First-principles data

antipolar orthorhombic (Pbca) Hf<sub>0.5</sub>Zr<sub>0.5</sub>O<sub>2</sub> with Sc on 6.25% of cation sites, compensating vacancies on 1.56% and uncompensated vacancies on 1.56% of O sites, zero external stress, random alloy modelled by one Hf<sub>15</sub>Zr<sub>15</sub>Sc<sub>2</sub>O<sub>62</sub> SQS | HSE06 on r2SCAN+rVV10 geometries (remark: not checked against measurements) | calculated band gap (counting any defect levels) 2.1 eV
MoBr2 (Cmce) | rev-vdW-DF2 (remark: on a k-mesh that can miss the band edges) | calculated band gap 2.1 eV
zinc blende Ga0.75Sc0.25N with B on 12.5% of the cation sites, stress-free, one quasi-random Ga30Sc12B6N48 cell | HSE06 on r2SCAN+rVV10 geometries (remark: this method missed its lab check) | calculated band gap (counting any defect levels) 2.9 eV
polar orthorhombic HfO<sub>2</sub> (space group 29) with cation-site Al at 6.25% and compensating O vacancies on 1.56% of the O sublattice, Hf<sub>30</sub>Al<sub>2</sub>O<sub>63</sub> SQS supercell, one configuration, matched to the polar phase's (001) plane at -2% biaxial strain, own lowest-energy orientation | HSE06 on r2SCAN+rVV10 geometries (remark: not checked against measurements) | calculated band gap (counting any defect levels) 5.4 eV